Computed values

* Zr4NbPd3, (110) surface slab, ~7 Å thick, outermost Pd replaced by Pt: r2SCAN work function 4.03 eV
* Sr3Mn2FeO9 (P3m1), scandium at the strontium position (Sc_Sr) (site 2 of 3), 1-in-9 replacement: LDA density of states N(E) averaged over approximately EF ± 0.4 eV 0.289 states/eV per atom, spin polarisation near the Fermi level 29.71 %, total spin moment ms of the cell 13 μ_B, max. atomic spin moment ms 3.060 μ_B